Compound  Functional  Remark  Result
amorphous B41Mg24Si21P14 oxide  r²SCAN with HSE06's shift  a learned potential made the glass  theoretical Tauc gap 7.11 eV; RI at 633 nm 1.531
Ta0.42Al0.39Hf0.19O2.02 glass  r²SCAN+rVV10  a learned potential made the glass  mass density (ρ) 6.767 g/cc; Young's modulus E 119 GPa; mean coordination of the cations 5.38; average bond length 1.947 Å; formation energy E_f -3.21 eV per atom
Si0.62Sr0.32Al0.06O1.65 glass  r²SCAN with HSE06's shift  a learned potential made the glass  theoretical Tauc gap 6.11 eV; RI at 633 nm 1.578
amorphous Al54La25Y13Hf8 oxynitride with 39% N  r²SCAN with HSE06's shift  a learned potential made the glass  theoretical Tauc gap 3.83 eV; RI at 633 nm 2.089
La0.88Sr0.12O1.44 glass  r²SCAN+rVV10  a learned potential made the glass  mass density (ρ) 5.847 g/cc; Young's modulus E 67.0 GPa; mean coordination of the cations 5.97; average bond length 2.439 Å; formation energy E_f -3.55 eV per atom
Al0.5Ta0.32Hf0.18O1.91 glass  DFT-r2SCAN  a learned potential made the glass  static dielectric constant 13.4
In0.57Zn0.22Sn0.13Ga0.08O1.46 glass  DFT-r2SCAN  a learned potential made the glass  static dielectric constant 15.0
amorphous Hf68Ba32 oxynitride with 5% N  DFT-r2SCAN  a learned potential made the glass  static dielectric constant 16.0
amorphous Sn68Hf23Zn9 oxide  DFT-r2SCAN  a learned potential made the glass  static dielectric constant 15.6
silicon aluminum oxynitride glass (Si0.93Al0.07O1.108N0.571)  r²SCAN with HSE06's shift  a learned potential made the glass  theoretical Tauc gap 5.56 eV; RI at 633 nm 1.670
B-Si-C glass (36 at.% Si and 6 at.% C, balance B, density 2.074 g/cm³)  r²SCAN+rVV10  a learned potential made the glass  Young's modulus E 143 GPa; average coordination number Z 4.75; average bond length 1.965 Å; formation energy E_f 0.375 eV per atom; hydrostatic pressure P -6.2 GPa
Hf0.61Al0.31La0.08O1.8 glass  r²SCAN+rVV10  a learned potential made the glass  mass density (ρ) 7.508 g/cc; Young's modulus E 146 GPa; mean coordination of the cations 5.83; average bond length 2.072 Å; formation energy E_f -3.59 eV per atom
silicon aluminum calcium oxynitride glass (Si0.66Al0.22Ca0.12O0.848N0.614)  r²SCAN with HSE06's shift  a learned potential made the glass  theoretical Tauc gap 5.25 eV; RI at 633 nm 1.776
amorphous Pb31Si21La19Te29 oxide  DFT-r2SCAN  a learned potential made the glass  static dielectric constant 16.5
non-crystalline Fe0.55B0.25Zr0.2  DFT-r2SCAN  a learned potential made the glass  mass density (ρ) 6.985 g/cc; average coordination number Z 11.6; average bond length 2.569 Å; formation energy E_f -0.0920 eV per atom
In0.59Zn0.19Ga0.17Sn0.05O1.43 glass  DFT-r2SCAN  a learned potential made the glass  static dielectric constant 15.2
In0.7Al0.16W0.14O1.71 glass  r²SCAN with HSE06's shift  a learned potential made the glass  theoretical Tauc gap 3.21 eV; RI at 633 nm 2.048
amorphous Ge37Sb7S43Se13  r²SCAN+rVV10  a learned potential made the glass  mass density (ρ) 3.798 g/cc; Young's modulus E 23.7 GPa; average coordination number Z 2.80; average bond length 2.372 Å; formation energy E_f -0.198 eV per atom
amorphous Ge29S64Te7  r²SCAN with HSE06's shift  a learned potential made the glass  RI at 1550 nm 2.154
Zr0.61Sc0.29Y0.1O1.8 glass  r²SCAN+rVV10  a learned potential made the glass  mass density (ρ) 5.048 g/cc; Young's modulus E 141 GPa; mean coordination of the cations 6.38; average bond length 2.147 Å; formation energy E_f -3.73 eV per atom
ZnInGaOx glass (Zn:In:Ga = 45:39:16)  r²SCAN with HSE06's shift  a learned potential made the glass  RI at 633 nm 2.090
Zr0.59Si0.41Ox glass  DFT-r2SCAN  a learned potential made the glass  static dielectric constant 12.6
As0.26Sb0.23Te0.213Se0.197Ge0.1 glass  a learned potential  -  mass density (ρ) 5.252 g/cc; number density 32.44 atoms/nm³; MCN 2.875
Ti0.47Zn0.27Ta0.15Ge0.11O1.8 glass  r²SCAN with HSE06's shift  a learned potential made the glass  theoretical Tauc gap 4.22 eV; RI at 633 nm 2.187
zirconium aluminum oxynitride glass (Zr0.87Al0.13O1.555N0.253)  r²SCAN+rVV10  a learned potential made the glass  mass density (ρ) 5.407 g/cc; Young's modulus E 149 GPa; mean coordination of the cations 6.20; average bond length 2.113 Å; formation energy E_f -3.30 eV per atom
La0.75Hf0.25O1.63 glass  DFT-r2SCAN  a learned potential made the glass  static dielectric constant 24.5
Hf0.6Ba0.4O1.6 glass  DFT-r2SCAN  a learned potential made the glass  static dielectric constant 16.3
amorphous Sn45Zn28Ga19In8 oxide  r²SCAN+rVV10  a learned potential made the glass  mass density (ρ) 6.179 g/cc; Young's modulus E 114 GPa; mean coordination of the cations 5.23; average bond length 2.029 Å; formation energy E_f -1.75 eV per atom
Si0.51Al0.26Sr0.23O1.64 glass  DFT-r2SCAN  a learned potential made the glass  static dielectric constant 7.04
Se-As glass (40 at.% As, balance Se)  r²SCAN with HSE06's shift  a learned potential made the glass  RI at 1550 nm 2.830
amorphous In2O3-SnO2-Ga2O3-ZnO (molar ratio 34.5:37.4:9.4:18.7)  DFT-r2SCAN  a learned potential made the glass  static dielectric constant 14.7
silicon-hydrogen glass (58 at.% Si and 42 at.% H, density 2.048 g/cm³)  r²SCAN+rVV10  a learned potential made the glass  Young's modulus E 70.7 GPa; average coordination number Z 4.01; average bond length 2.321 Å; formation energy E_f 0.198 eV per atom; hydrostatic pressure P 4.7 GPa